Relaxed structures from a DFT study of the reaction F* + BF2* → BF3 (ligand's removal by a reducing agent's fragment; following BF3 → BF2* + F*; the grafted B is bonded to one Al of the surface) on bare Al(111)

They can include metastable forms and reference structures, such as a clean host or a free molecule. Learned potentials proposed many of the starting structures, and made any amorphous part.

A slab (Al64BF3), relaxed in r2SCAN+rVV10 with the first 32 atoms held:
68
Lattice="11.281 0 0 -5.6405 9.7696 0 0 0 22.5" pbc="T T F"
Al 0 1.628 6
Al 2.82 1.628 6
Al 5.641 1.628 6
Al 8.461 1.628 6
Al -1.41 4.071 6
Al 1.41 4.071 6
Al 4.23 4.071 6
Al 7.051 4.071 6
Al -2.82 6.513 6
Al 0 6.513 6
Al 2.82 6.513 6
Al 5.641 6.513 6
Al -4.23 8.956 6
Al -1.41 8.956 6
Al 1.41 8.956 6
Al 4.23 8.956 6
Al 1.41 0.814 8.303
Al 4.23 0.814 8.303
Al 7.051 0.814 8.303
Al 9.871 0.814 8.303
Al 0 3.257 8.303
Al 2.82 3.257 8.303
Al 5.64 3.257 8.303
Al 8.461 3.257 8.303
Al -1.41 5.699 8.303
Al 1.41 5.699 8.303
Al 4.23 5.699 8.303
Al 7.051 5.699 8.303
Al -2.82 8.141 8.303
Al 0 8.141 8.303
Al 2.82 8.141 8.303
Al 5.641 8.141 8.303
Al 0.005 0.001 10.565
Al 2.816 0.017 10.604
Al 5.633 -0.001 10.568
Al 8.459 -0.001 10.571
Al 4.214 2.429 10.597
Al 7.051 2.446 10.575
Al 9.868 2.442 10.566
Al -2.823 4.888 10.574
Al 0.02 4.868 10.601
Al 2.796 4.869 10.594
Al 5.644 4.886 10.572
Al -4.228 7.324 10.577
Al -1.419 7.322 10.579
Al 1.407 7.331 10.565
Al 4.234 7.326 10.573
Al 1.436 2.465 10.672
Al 4.26 4.087 12.837
Al -0.039 1.605 12.853
Al 5.669 1.619 12.867
Al 8.451 1.623 12.88
Al -1.435 4.063 12.859
Al 7.059 4.071 12.885
Al -2.826 6.511 12.887
Al -0.002 6.525 12.862
Al 2.821 6.53 12.853
Al 5.645 6.517 12.884
Al -4.246 8.932 12.871
Al -1.398 8.938 12.885
Al 4.221 8.949 12.878
Al 1.411 8.96 12.874
Al 2.848 1.587 13.063
Al 1.391 4.097 13.216
F 1.46 3.99 14.91
B 2.75 1.873 15.221
F 3.722 2.481 15.892
F 1.79 1.327 15.955

A slab (Al64BF3), relaxed in r2SCAN+rVV10 with the first 32 atoms held:
68
Lattice="11.281 0 0 -5.6405 9.7696 0 0 0 22.5" pbc="T T F"
Al 0 1.628 6
Al 2.82 1.628 6
Al 5.641 1.628 6
Al 8.461 1.628 6
Al -1.41 4.071 6
Al 1.41 4.071 6
Al 4.23 4.071 6
Al 7.051 4.071 6
Al -2.82 6.513 6
Al 0 6.513 6
Al 2.82 6.513 6
Al 5.641 6.513 6
Al -4.23 8.956 6
Al -1.41 8.956 6
Al 1.41 8.956 6
Al 4.23 8.956 6
Al 1.41 0.814 8.303
Al 4.23 0.814 8.303
Al 7.051 0.814 8.303
Al 9.871 0.814 8.303
Al 0 3.257 8.303
Al 2.82 3.257 8.303
Al 5.64 3.257 8.303
Al 8.461 3.257 8.303
Al -1.41 5.699 8.303
Al 1.41 5.699 8.303
Al 4.23 5.699 8.303
Al 7.051 5.699 8.303
Al -2.82 8.141 8.303
Al 0 8.141 8.303
Al 2.82 8.141 8.303
Al 5.641 8.141 8.303
Al 9.84 2.459 10.537
Al 8.474 0 10.584
Al 1.42 2.42 10.581
Al 7.04 2.444 10.573
Al 4.229 2.455 10.599
Al 0.007 4.879 10.584
Al 2.852 4.863 10.625
Al 5.619 4.872 10.609
Al 8.453 4.894 10.579
Al -4.223 7.329 10.577
Al -1.393 7.309 10.56
Al 1.43 7.313 10.586
Al 4.244 7.324 10.588
Al -5.619 9.768 10.591
Al -2.822 9.765 10.643
Al 0.021 9.758 10.56
Al -0.171 1.718 12.774
Al -1.303 8.888 12.811
Al 5.625 1.599 12.883
Al 8.394 1.642 12.887
Al 1.39 4.026 12.875
Al -1.456 4.118 12.885
Al 7.042 4.081 12.866
Al -2.805 6.538 12.897
Al 0.029 6.479 12.9
Al 2.837 6.52 12.895
Al 5.661 6.541 12.893
Al 1.457 8.948 12.897
Al 4.258 8.976 12.9
Al 2.841 1.614 12.952
Al -4.214 8.924 12.964
Al 4.224 4.052 13.145
F 1.986 0.466 14.204
B 4.232 4.246 15.305
F 3.115 4.278 16.027
F 5.353 4.347 16.015

A slab (Al64BF3), relaxed in r2SCAN+rVV10 with the first 32 atoms held:
68
Lattice="11.281 0 0 -5.6405 9.7696 0 0 0 22.5" pbc="T T F"
Al 0 1.628 6
Al 2.82 1.628 6
Al 5.641 1.628 6
Al 8.461 1.628 6
Al -1.41 4.071 6
Al 1.41 4.071 6
Al 4.23 4.071 6
Al 7.051 4.071 6
Al -2.82 6.513 6
Al 0 6.513 6
Al 2.82 6.513 6
Al 5.641 6.513 6
Al -4.23 8.956 6
Al -1.41 8.956 6
Al 1.41 8.956 6
Al 4.23 8.956 6
Al 1.41 0.814 8.303
Al 4.23 0.814 8.303
Al 7.051 0.814 8.303
Al 9.871 0.814 8.303
Al 0 3.257 8.303
Al 2.82 3.257 8.303
Al 5.64 3.257 8.303
Al 8.461 3.257 8.303
Al -1.41 5.699 8.303
Al 1.41 5.699 8.303
Al 4.23 5.699 8.303
Al 7.051 5.699 8.303
Al -2.82 8.141 8.303
Al 0 8.141 8.303
Al 2.82 8.141 8.303
Al 5.641 8.141 8.303
Al -0.03 4.903 10.539
Al -1.402 2.438 10.583
Al 1.435 2.444 10.578
Al 4.233 2.445 10.643
Al 7.074 2.436 10.56
Al 2.832 4.866 10.592
Al 5.641 4.876 10.576
Al 8.45 4.885 10.579
Al -4.229 7.349 10.609
Al -1.415 7.334 10.575
Al 1.418 7.315 10.587
Al 4.239 7.316 10.589
Al -5.604 9.751 10.623
Al -2.832 9.763 10.598
Al 0.021 9.758 10.559
Al 2.845 9.759 10.587
Al 5.754 1.566 12.811
Al 1.247 4.171 12.776
Al 2.844 1.616 12.949
Al 8.506 1.62 12.901
Al 0.029 1.67 12.868
Al 7.034 4.045 12.895
Al -1.475 4.085 12.885
Al -2.836 6.515 12.87
Al 2.816 6.475 12.903
Al 5.625 6.478 12.892
Al -0.045 6.562 12.893
Al 1.442 8.917 12.896
Al 4.241 8.936 12.902
Al -1.393 8.982 12.885
Al 4.264 4.069 12.965
Al -4.218 8.964 13.143
F 3.409 2.925 14.204
B -4.391 8.978 15.305
F 0.769 0.254 15.977
F -4.024 7.953 16.069

A slab (Al64BF3), relaxed in r2SCAN+rVV10 with the first 32 atoms held:
68
Lattice="11.281 0 0 -5.6405 9.7696 0 0 0 22.5" pbc="T T F"
Al 0 1.628 6
Al 2.82 1.628 6
Al 5.64 1.628 6
Al 8.461 1.628 6
Al -1.41 4.071 6
Al 1.41 4.071 6
Al 4.23 4.071 6
Al 7.051 4.071 6
Al -2.82 6.513 6
Al 0 6.513 6
Al 2.82 6.513 6
Al 5.64 6.513 6
Al -4.23 8.956 6
Al -1.41 8.956 6
Al 1.41 8.956 6
Al 4.23 8.956 6
Al 1.41 0.814 8.303
Al 4.23 0.814 8.303
Al 7.051 0.814 8.303
Al 9.871 0.814 8.303
Al 0 3.257 8.303
Al 2.82 3.257 8.303
Al 5.64 3.257 8.303
Al 8.461 3.257 8.303
Al -1.41 5.699 8.303
Al 1.41 5.699 8.303
Al 4.23 5.699 8.303
Al 7.051 5.699 8.303
Al -2.82 8.141 8.303
Al 0 8.141 8.303
Al 2.82 8.141 8.303
Al 5.64 8.141 8.303
Al 0.005 0.001 10.564
Al 2.816 0.017 10.605
Al 4.214 2.429 10.598
Al 7.052 2.445 10.575
Al 9.867 2.442 10.566
Al -2.822 4.888 10.574
Al 0.019 4.869 10.599
Al 2.797 4.868 10.594
Al 5.645 4.886 10.572
Al -4.227 7.323 10.579
Al -1.419 7.322 10.581
Al 1.407 7.33 10.567
Al 4.235 7.326 10.574
Al -0.006 9.768 10.569
Al 2.818 9.768 10.572
Al 1.436 2.464 10.674
Al 4.264 4.089 12.836
Al -0.042 1.605 12.852
Al 5.669 1.618 12.867
Al 8.452 1.62 12.883
Al -1.435 4.063 12.861
Al 7.061 4.069 12.886
Al -2.822 6.509 12.89
Al -0.002 6.526 12.865
Al 2.822 6.528 12.855
Al 5.647 6.517 12.884
Al -4.246 8.932 12.873
Al -1.398 8.941 12.888
Al 4.223 8.947 12.878
Al 1.411 8.956 12.878
Al 2.845 1.59 13.068
Al 1.388 4.099 13.203
F 1.44 4.015 14.9
B 2.709 1.905 15.223
F 1.733 1.372 15.946
F 3.673 2.515 15.902

A slab (Al64BF3), relaxed in r2SCAN+rVV10 with the first 32 atoms held:
68
Lattice="11.281 0 0 -5.6405 9.7696 0 0 0 22.5" pbc="T T F"
Al 0 1.628 6
Al 2.82 1.628 6
Al 5.64 1.628 6
Al 8.461 1.628 6
Al -1.41 4.071 6
Al 1.41 4.071 6
Al 4.23 4.071 6
Al 7.051 4.071 6
Al -2.82 6.513 6
Al 0 6.513 6
Al 2.82 6.513 6
Al 5.64 6.513 6
Al -4.23 8.956 6
Al -1.41 8.956 6
Al 1.41 8.956 6
Al 4.23 8.956 6
Al 1.41 0.814 8.303
Al 4.23 0.814 8.303
Al 7.051 0.814 8.303
Al 9.871 0.814 8.303
Al 0 3.257 8.303
Al 2.82 3.257 8.303
Al 5.64 3.257 8.303
Al 8.461 3.257 8.303
Al -1.41 5.699 8.303
Al 1.41 5.699 8.303
Al 4.23 5.699 8.303
Al 7.051 5.699 8.303
Al -2.82 8.141 8.303
Al 0 8.141 8.303
Al 2.82 8.141 8.303
Al 5.64 8.141 8.303
Al 0.005 0.001 10.565
Al 2.816 0.017 10.605
Al 4.214 2.428 10.598
Al 7.052 2.446 10.575
Al 9.868 2.442 10.567
Al -2.823 4.888 10.574
Al 0.019 4.869 10.599
Al 2.796 4.868 10.593
Al 5.645 4.887 10.572
Al -4.227 7.323 10.578
Al -1.419 7.323 10.581
Al 1.407 7.33 10.567
Al 4.234 7.326 10.574
Al -0.007 9.768 10.568
Al 2.818 9.768 10.571
Al 1.435 2.466 10.673
Al 4.261 4.088 12.835
Al -0.039 1.605 12.854
Al 5.67 1.618 12.865
Al 8.452 1.622 12.881
Al -1.434 4.063 12.86
Al 7.06 4.07 12.885
Al -2.825 6.51 12.888
Al -0.001 6.525 12.864
Al 2.821 6.528 12.855
Al 5.645 6.516 12.884
Al -4.246 8.932 12.873
Al -1.398 8.939 12.887
Al 4.222 8.948 12.878
Al 1.411 8.959 12.876
Al 2.846 1.589 13.063
Al 1.389 4.1 13.216
F 1.445 4.009 14.912
B 2.749 1.897 15.22
F 3.717 2.522 15.881
F 1.796 1.348 15.961
